Y$_6$ScInN$_8$ (R$\bar{3}$m), under biaxial strain of -1% in the (10$\bar{1}$0) plane by GGA-PBEsol → lattice strain Δd/d$_0$ of the (10$\bar{1}$0) planes 0.571 %
WMoB$_4$ (R$\bar{3}$m), under biaxial strain of -1.5% in the (10$\bar{1}$0) plane by GGA-PBEsol → lattice strain Δd/d$_0$ of the (10$\bar{1}$0) planes 0.820 %